Formula & Space group & Functional & Result \\
\hline
Li$_{4}$ZnP$_{2}$ & R3m & r²SCAN & E$_{form}$ -0.71 eV atom⁻¹ \\
KNaO & P4/nmm & the Bethe-Salpeter equation (on r2SCAN's bands) & E$_{b}$^BSE (lowest singlet exciton) 0.650 eV; energy separation from S$_{1}$ to the first bright excitonic state 0.000 meV; total oscillator strength of the first bright excitonic transition 2.50 per nm³; energy of the lowest singlet exciton relative to the lowest triplet 111.3 meV \\